formula & space group & case & method & remark & result \\
\hline
CdAsP & I212121 & self-trapped electron & r²SCAN & no self-trapped carrier was found & E$_{trap}$ 0.00 eV \\
tetragonal SnVRh$_{2}$ & I4/mmm, #139 & (112)-oriented surface, terminated by SnVRh2 over SnVRh2 & r²SCAN & - & out-of-plane displacement of outer rhodium atoms (positive away from the slab centre) -0.17 Å; out-of-plane displacement of outer tin atoms (positive away from the slab centre) 0.23 Å; out-of-plane displacement of outer vanadium atoms (positive away from the slab centre) -0.10 Å \\
tetragonal Hg$_{2}$Pt & P4/mmm, #123 & (110)-oriented surface, terminated by a half-occupied layer of Hg over Pt & r²SCAN & - & work function φ 4.2 eV \\
rhombohedral GaCr & R-3m, #166 & (11-20)-oriented surface, terminated by 2 Ga over 2 Cr & r²SCAN & - & surface energy 1.3 J m⁻² \\